First-principles data

Calculations on C6H6N2O2Te in P-1, triclinic ((001) plane strained biaxially by +2%) with r2SCAN+D3(BJ) yield a calculated minimum direct band gap of 2.464 eV.